- threefold-coordinated Ge with a dangling bond, bonded to two Ge and one Si, near the interface of SiO2 on strain-relaxed Si0.25Ge0.75(001), 0.5 Å into the Si0.25Ge0.75 from interface 2, total charge 0, reaction: Ge• + HF → Ge-F + H: r²SCAN (remark: one path at one site in one model; the released atom ends up bonded, not free; only H's modes are counted, with one too many at the saddle; not checked against measurements) ZPE correction to the forward barrier (H) -0.070 eV, ZPE correction to Ea,fwd with D in place of H -0.050 eV, zero-point correction to the reverse barrier with hydrogen 0.015 eV, ZPVE correction to the reverse reaction barrier with D 0.011 eV, zero-point energy of the products minus that of the reactants, with hydrogen -0.085 eV, zero-point energy contribution to ΔE of reaction, with deuterium -0.060 eV
- CoSi (P213), He trapped at a vacancy of Co, He next to 7 Si and 6 Co: r2SCAN+rVV10 on rescaled r2SCAN geometries (remark: not checked against measurements) interstitial He–vacancy binding energy without zero-point correction (positive = attractive) 3.87 eV, zero-point-corrected vacancy binding energy E_bind of interstitial He (ZPE from r2SCAN, positive when binding is favorable) 3.85 eV
- Ta segregated to the coincidence interface between Ru(0001) and N-terminated wurtzite AlN(000-1), one solute atom per 0.76 nm², matched at 4:3 surface cells, rotated by 30°, AlN strained by 0.5% and 0.5%: PBEsol (remark: the same calculation in r2SCAN missed its lab check; an idealized interface, with no sites tried inside the AlN; includes a transfer of charge that parted faces wouldn't have) ΔW_sep per solute atom (Rice-Wang), solute on the AlN fracture surface, negative for embrittlement -2.38 eV
- GaAs(110) with coadsorbed OH and H, one on each first-layer Ga and As atom, respectively, F atom (in F5W; bonded to W; F-W 1.87 Å) of the adsorbed product of the step O-H* + WF6 → O-WF5* + HF, coverage 0.74 per nm²: PBEsol ΔSCF on r2SCAN+rVV10 geometries (remark: its lab check passed, but had no case like this; the surface is metastable, as it has a lower form; the product may have lower forms; less sure, as electrons probably drifted into a level that the hole pulls down) F 1s core-level binding energy (CLBE, from the surface's pre-adsorption vacuum level, aligned to one measured peak) 689.68 eV
- hydroxylated (-111) face of monoclinic-phase HfO2 bearing 2.3 terminal and 2.3 bridging OH groups per square nanometer, O atom (in C4H11O3Si; bonded to C and Si, and to Hf of the surface; one of 2 alike) of the adsorbed product of the step O-Si(OEt)3* + H2O → O-Si(OH)(OEt)2* + EtOH (earlier: Si(OEt)4 binds at O-H and loses OEt as EtOH), coverage 0.76 per nm²: PBEsol ΔSCF on r2SCAN+rVV10 geometries (remark: its lab check passed, but had no case like this; the product may have lower forms) O 1s core-level binding energy (CLBE, from the surface's pre-adsorption vacuum level, aligned to one measured peak) 537.33 eV, ΔEB(O 1s) relative to the substrate line 1.98 eV
- gas-phase dissociative electron attachment e⁻ + SbH2(OSiMe3) → SbH2⁻ + OSiMe3: ωB97M-V//ωB97X-D3(BJ) (remark: not checked against measurements) 0 K thermochemical limit for the reaction 2.06 eV
- 4H-SiC(11-20), clean before adsorbing 1.9 H nm⁻², reaction H(g) → H(surface), 1.07 nm² cell: rev-vdW-DF2//r2SCAN+rVV10 (remark: r2SCAN+rVV10 missed its lab check on metals) mean reaction energy between zero coverage and this coverage -3.63 eV
- a 6-atom Sb cluster on Ru(0001), with a quarter layer of O in hcp hollows (2×2), lowest flat-lying form: r2SCAN+rVV10 (remark: the slab's magnetism may be an artefact; the flat form isn't level) shortest Sb-Sb bond length in the cluster 2.91 angstrom, shortest interatomic distance to O in the surface 2.12 angstrom, cluster net charge from Bader analysis 1.52 e, cluster-projected net spin moment, Hirshfeld scheme 0.0 Bohr magnetons, metal–support adhesion energy of the whole cluster, with the free cluster held in its adsorbed shape (positive if bound) 13.57 eV
- gaseous SeMePh, name: methyl(phenyl)selenium: r2SCAN-D4//ωB97X-D3(BJ) (remark: not checked against measurements) vertical IE 7.58 eV, adiabatic IP 7.52 eV
- the reaction Ni(CO)* → Ni* + CO* on Si-terminated NiSi2(111) precovered with 10.4 Si per nm², 1.15 nm² cell: rev-vdW-DF2 (remark: this method missed its lab check on clean surfaces' barriers; the surface itself rearranges; it binds differently on the clean surface; the clean surface's value is doubtful) transition-state destabilization relative to the clean surface, both energies referenced to the gas (positive = less stable) 0.28 eV
- bare Ir(111), C atom (in C5H4; bonded to H and 2 C, and to Ir of the surface; C-C 1.48 to 1.49 Å, C-surface Ir 2.08 Å; one of 2 alike) of the adsorbed product of the step C5H5* → C5H4* + H* (earlier: Cp is adsorbed alone), coverage 0.98 per nm²: r2SCAN+rVV10 (remark: the product may have lower forms) internuclear distance of the carbon-hydrogen bond 1.08 angstrom, vertical position with respect to the top non-H surface atom prior to adsorption 2.0 angstrom
- clean Mo(110), surface Mo atom (bonded to 10 Mo, and to N of the adsorbate; 0.1 Å above the adsorbate-free surface's top heavy atom) beside intact adsorbed SiH2(NMe2)2, coverage 0.89 per nm²: RPBE ΔSCF on r2SCAN+rVV10 geometries (remark: its lab check passed, but had no case like this) Mo 3d5/2 core-level binding energy relative to EF (calibrated against one experimental peak) 227.82 eV, ΔEB(Mo 3d5/2) relative to the substrate line -0.07 eV